Computed values

Q: What does DFT (r2SCAN) give for a F–Al defect pair (FC–AlSi) in 4H-silicon carbide?
A: The complex binding energy (Al_Si^- + F_C^3+ -> (Al_Si-F_C)^2+, > 0 is attractive) is 2.16 eV and the complex binding energy (Al_Si^- + F_C^+ -> (Al_Si-F_C)^0, > 0 is attractive) is 1.45 eV.

Task: estimate the hybrid DFT (HSE06) result for the (11-20) surface of SnGe7Te8 (space group R3m) (Ge4Te4 termination above SnGe3Te4, from the bulk band edges).
Answer: ionization potential (IP) 4.57 eV

Q: What does DFT (r2SCAN) give for the (001) surface of LuCu2 (space group Imma) (Lu termination above 2 Cu)?
A: The work function Φ is 2.97 eV.

Task: estimate the DFT (r2SCAN) result for Al and Sr on each other's sites in Sr3Al4O9 (space group P-1) (charge: 0).
Answer: total energy change on exchanging the positions of two nearby atoms 3.54 eV

Task: estimate the DFT (r2SCAN) result for the (01-12) surface of Ag2Nb4O11 (space group R-3c) (0.5 O (out of AgO) termination above half a plane of NbO, AgO0.5 (out of AgO) and O).
Answer: Δz of surface O (positive away from the slab center) 0.59 angstrom

Q: What does r2SCAN with HSE06 band edges give for S replacing N (SN) in Sr2TaN3 (space group C2/c) (site 8f at 0.17 0.34 0.37)?
A: The full width at half maximum of the emission band at room temperature for hole capture at charge 0 is 0.54 eV.

Task: estimate the DFT (r2SCAN) result for the (100) surface of SrGe2O5 (space group C2/c) (O termination above O and SrGe2O, from the bulk band edges).
Answer: electron affinity (EA) 3.72 eV

Task: estimate the hybrid DFT (HSE06) result for a Zn-on-Sr antisite defect (ZnSr) in SrZnPF (space group P4/nmm).
Answer: acceptor level (0/-) above Ev 1.08 eV, acceptor level (0/-) below Ec 0.63 eV, double acceptor level (-/2-) above Ev 1.38 eV and double acceptor level (-/2-) below Ec 0.33 eV

Q: What does hybrid DFT (HSE06) give for the (100) surface of calcium molybdate (space group I41/amd) (O termination above CaMoO2, from the bulk band edges)?
A: The electron affinity (EA) is 3.63 eV.

Q: What does DFT (r2SCAN) give for Sr5Ta4O15 (space group P-3c1)?
A: The enthalpy of formation is -3.33 eV per atom.

Task: estimate the DFT (r2SCAN) result for a neutral Ti-site vacancy (VTi) in NiAs-type titanium monoselenide (Ti-rich) (remark: Another defect let the crystal relax to a form that is 12 meV per atom lower, so the crystal is unstable at 0 K, and these numbers are for the undistorted form).
Answer: unrelaxed defect formation energy 0.78 eV and net moment change 1 μ_B

Task: estimate the hybrid DFT (HSE06) result for the (110) surface of WSi2O6 (space group C2/c) (O termination above WO, from the bulk band edges).
Answer: ionization potential (IP) 5.21 eV

Q: What does DFT (r2SCAN) give for the (100) surface of Y(SeO3)F (space group P21/m) (F termination above Se, from the bulk band edges)?
A: The ionization potential (IP) is 7.85 eV.

Q: What does r2SCAN with HSE06 band edges give for Mn on Ta's site in CaBi2Ta2O9 (space group Cmc21) (remark: further charges may be stable)?
A: The donor level (+/0) below Ec is 3.59 eV, the acceptor level (0/-) above Ev is 0.86 eV, the acceptor level (0/-) below Ec is 3.39 eV, the double acceptor level (-/2-) above Ev is 2.60 eV, the double acceptor level (-/2-) below Ec is 1.65 eV and the triple acceptor level (2-/3-) above Ev is 3.16 eV.

Q: What does r2SCAN+rVV10 with HSE06 band edges give for a Bi-on-S antisite defect (BiS) in BiScS3 (space group P21/m) (site 2e at 0.73 0.25 0.97) (remark: further charges may be stable)?
A: The ZPL (e⁻ capture at q = 0) is 0.97 eV, the lattice relaxation energy for electron capture by the 0 charge state is 0.34 eV, the avg. phonon energy (e⁻ capture at q = 0) is 27 meV, the Huang–Rhys factor S (lower bound, electron capture, q = 0) is 12.6, the configuration-coordinate crossing-point barrier for electron capture by the 0 charge state is 0.30 eV and the emission maximum assuming radiative electron capture by a center of charge 0 is 0.63 eV.

Task: estimate the r2SCAN+rVV10 result for As2O3 (space group P21) (layer: kind 2 of 2).
Answer: energy cost of exfoliation per unit area (ΔE_exf) 17.6 meV/Å^2, layer exfoliation energy (ΔE_exf) 64 meV/atom, depth of the monolayer valence band maximum below the vacuum level 6.31 eV and monolayer electron affinity 1.93 eV

Task: estimate the hybrid DFT (HSE06) result for a Sr–Al defect pair (SrHf–AlHf) in HZO (space group Pc) (an ordered alloy) (remark: the host may rearrange around Al_Hf–Sr_Hf(-1)).
Answer: total magnetisation (charge state -1) 0 μ_B

Q: What does DFT (r2SCAN) give for electron self-trapping in InAlP2 (space group I-42d) (remark: no self-trapped carrier was found)?
A: The E_trap is 0.00 eV.

Task: estimate the DFT (r2SCAN) result for the (101) surface of orthorhombic perovskite EuNbO3 (Eu2O2 termination above O).
Answer: work function Φ 2.29 eV

Task: estimate the DFT (r2SCAN) result for the (10-10) surface of HfCo3B2 (space group P6/mmm) (B termination above 2 Co).
Answer: work function Φ 5.35 eV

Q: What does r2SCAN+rVV10 with HSE06 band edges give for F on Te's site in Cd4TeSe3 (space group R3m) (in the growth that favours it most)?
A: The defect formation energy ΔHD,q (q = +1, EF = EV) is 0.01 eV, the defect formation energy ΔHD,q (q = 0, EF = EV) is 0.91 eV and the defect formation energy ΔHD,q (q = -1, EF = EV) is 1.88 eV.

Q: What does r2SCAN with HSE06 band edges give for Er on In's site in BaInGaF6 (space group P3m1) (in the growth that favours it most) (remark: further charges may be stable)?
A: The defect formation energy E^f for a mid-gap Fermi level is 3.22 eV.

Q: What does DFT (r2SCAN) give for the (101) surface of AgPtGaO4 (space group Imma) (half a plane of Ga termination above Ag, from the bulk band edges)?
A: The electron affinity (EA) is 4.46 eV.

Task: estimate the DFT (r2SCAN) result for the (001) surface of Ru6AlSi5 (space group Immm) (Ru2Si2 termination above Ru2AlSi).
Answer: Δz of surface Si (positive away from the slab center) 0.00 angstrom and Δz of surface Ru (positive away from the slab center) -0.06 angstrom